r2SCAN+rVV10 gives the etch step (*Ge)3GeCl + HCl(g) → (*Ge)2GeCl2 + *GeH (HCl breaking the Ge-Ge back bond) on Ge(111), with one H on each top Ge atom (1.25 nm² cell) a Ge-Cl distance at the transition state (a bond that the reaction forms) of 3.05 Å, a Ge-H distance at the transition state (a bond that the reaction forms) of 1.76 Å, a chlorine–hydrogen separation in the transition state for the bond that breaks of 2.04 angstrom, a scissile Ge–Ge bond length in the transition-state geometry of 2.96 angstrom and a lower limit of the transition-state imaginary vibrational frequency of 393 cm^-1.
r2SCAN gives palladium monosilicide (#62) (MnP-type structure, axes b < a < c, in tension along [100], other stresses relaxed) (remark: past the first instability in r2SCAN) a smallest Christoffel matrix eigenvalue ρv² over all directions at 15% tensile strain of 17.7 GPa and a smallest Christoffel matrix eigenvalue ρv² over all directions at 17.5% tensile strain of 7.2 GPa.
RPBE on rescaled r2SCAN geometries predicts that a single C atom inserted into amorphous Ru70Ta30 (in one cell, at the highest saddle of the easiest endless path, with nearby atoms Ru 1.97, Ru 2.05, Ru 2.08, Ta 2.13, Ru 2.15, Ru 2.36 Å away, without zero-point energy) (remark: not checked against measurements; for H in metallic glasses such barriers are mostly above the measured ones; a learned potential made the glass) has a permeation activation energy E_perm per atom, with bulk diamond as carbon reference of 1.08 eV and an activation energy for diffusion of 1.00 eV.
PBEsol ΔSCF on r2SCAN geometries gives substitutional Y on the Ge site complexed with an O vacancy (YGe–VO) in alpha-quartz germanium(IV) oxide (#152) (charge +1, atom: O with 3 Ge at 1.89 to 1.93 Å, 1.9 Å from the defect) (remark: such values missed their lab check) a ΔBE(O 1s) vs. defect-free bulk of 2.21 eV.
r2SCAN gives O_i near the interfaces of the HfO2/SiO2/Si(110) stack (7.1 Å into the Si from interface 1, the upper (110) face of Si against SiO2, bonded to 2 Si at charge 0, Fermi level at the VBM of Si, against O2 molecules) (remark: one site in one model; not checked against measurements) a ΔE_f, charge state 0 of -2.88 eV.
a mean-field microkinetic model on r2SCAN+rVV10//rev-vdW-DF2 (worse than guessing on published processes) predicts that thermal RhSi ALD (first pulse: Rh(C5H5)(CO)2, second pulse: SiH2Cl2, substrate: Si-terminated RhSi(011), prototype: MnP, axes: b < a < c) (doses: 10 Pa for 2 s then 100 Pa for 10 s, with 5 s purges) (remark: this model missed its lab check; the model has no sink for the precursor's carbon, so any that stays limits growth; no sign that the precursor is stable; some by-products' volatility is assumed) has an atomic layer deposition window, upper temperature (scanned 50–400 °C) of 300 °C.
ωB97M-V//r2SCAN+rVV10 predicts that the reaction O-Si(OEt)3* + H2O → O-Si(OH)(OEt)2* + EtOH (co-reactant's ligand exchange; following O-H* + Si(OEt)4 → O-Si(OEt)3* + EtOH; the grafted Si is bonded to two O of the surface) on hydroxylated m-HfO2(-111), OH_t = 2.3 nm⁻² and OH_br = 2.3 nm⁻² (t = terminal, br = bridging) (1.31 nm² cell) (remark: r2SCAN+rVV10 missed its lab check on barriers; a higher saddle may lie on the way; other bonds change too; the barrier may be largely the molecule's release from another site) has a backward barrier from the adsorbed products of 0.66 eV.
HSE06 predicts that substitutional Sc on the Si site complexed with an interstitial F atom (Sc_Si–F_i) in 4H-carborundum (#186) (in its lowest form at each charge) (remark: not checked against measurements) has a CTL (0/-2) referenced to the valence band edge, cell volume changed hydrostatically by -1.5% of 1.591 eV, a CTL (0/-2) referenced to the valence band edge, cell volume changed hydrostatically by +1.5% of 1.628 eV, a thermodynamic transition level ε(0/-2) relative to the valence band maximum under -2% biaxial strain in the (001) plane of 1.650 eV, a thermodynamic transition level ε(0/-2) relative to the valence band maximum under +2% biaxial strain in the (001) plane of 1.392 eV, a Fermi level above E_V at which the stable charge state changes between 0 and -2, for the lowest-energy defect orientation at -1% strain under uniaxial stress along [100] of 1.556 eV and a Fermi level above E_V at which the stable charge state changes between 0 and -2, for the lowest-energy defect orientation at +1% strain under uniaxial stress along [100] of 1.529 eV.
r2SCAN gives Zn2SnO4 (P4122) with 6.25% of the Zn sites occupied by W (1.5×10²¹ cm⁻³) (periodic array of neutral dopants, site beside 6 O, at the undoped r2SCAN lattice, lowest competing form, site symmetry 1) (remark: not checked against measurements) a relative energy with respect to the preferred configuration with site symmetry 2 of 0.65 eV, an avg. NN bond length at the W atom of 2.127 angstrom, a shortest nearest-neighbour bond length at the tungsten atom of 1.822 angstrom, a maximum W–ligand bond length of 2.355 angstrom and a displacement of the W atom from its ideal lattice site of 0.33 angstrom.
r2SCAN+rVV10 gives one Nb atom on a free-standing octahedral (1T) SnS2 monolayer missing one S atom from the upper face and a nearest S atom from the lower face (where it lands, in a periodic sheet of 46 atoms) a highest occupied molecular orbital (HOMO) energy with respect to the vacuum on the atom's side of the sheet of -5.83 eV and an E_LUMO − E_vac (atom side) of -4.99 eV.
r2SCAN gives an extra Co atom in densified amorphous SiO2 (charge +1, mean over cells' lowest sites) (remark: the glass is a bond-switching model) a Q_B(Co) of 0.83 e and a total spin moment M_tot of 2 μ_B.
r2SCAN predicts that an In atom (bonded to 5 O; 3.90 Å from the defect) at an O vacancy with one H 2.6 Å away (charge -1; as H on metal; the missing O was bonded to 2 In and 1 Ga; the metals nearest to the vacant site are Ga at 1.6 Å, In at 1.9 Å, In at 2.0 Å, Ga at 3.6 Å and In at 3.7 Å) in a-InGaO (In:Ga = 1:1) (remark: not checked against measurements; a learned potential made the glass; metals trap two of the electrons, and in HSE06 such forms are almost never as stable as charge +1; without the cell's charged background, about 0.2 eV higher per unit of positive charge; with the core hole its sign may differ) has an initial-state ΔBE(In 1s) vs. the In mean in the defect-free film of 0.11 eV and an initial-state indium 1s core-electron binding energy minus that of the same atom without the defect of -0.05 eV.
PBEsol ΔSCF on r2SCAN+rVV10 geometries gives a C atom (bonded to 3 H and C; C-C 1.52 Å) of intact adsorbed SiH3(NiPr2) on pristine GaN (10-10) facet (coverage 1.01 per nm²) (remark: not checked against measurements; at best metastable, as a reacted form is lower) a C 1s CLS vs. the C site with 3 H and one C as bonded neighbors in gas-phase SiH3(NiPr2) of -0.34 eV.
PBEsol on r2SCAN geometries gives a single Rh impurity atom in a borosilicate glass of composition four B to 15 Si (charge +2, Fermi level at mid-gap, mean over cells' lowest sites) (remark: not checked against measurements; the glass is a bond-switching model) an E_sol (ref. bulk Rh) of 7.13 eV and a solution energy with a gas-phase Rh atom as reference of 0.46 eV.
RPBE predicts that magnesium difluoride (#136) (rutile-type structure, in tension along [110], other stresses relaxed) (remark: past the first instability in r2SCAN) has a true tensile stress at 10% strain of 9.11 GPa, a true tensile stress at 11.2% strain of 9.44 GPa, a true tensile stress at 11.9% strain of 9.56 GPa, a true tensile stress at 12.5% strain of 9.52 GPa, a true tensile stress at 13.8% strain of 9.66 GPa and a true tensile stress at 15% strain of 9.60 GPa.
r2SCAN on HSE06 geometries predicts that substitutional Zn on the Al site complexed with substitutional Zn on the Al site (ZnAl–ZnAl) in wurtzite aluminium nitride (charge 0, spin 1, about Cs symmetry, nucleus: Al with 4 N at 1.87 to 1.90 Å, 4.38 Å from the atom with the most spin, mean of 2 alike) (remark: sensitive to the k-mesh) has an aluminum-27 nuclear quadrupole coupling eQV_zz/h of 4.47 MHz and a local spin population from Voronoi analysis of -0.003 electrons.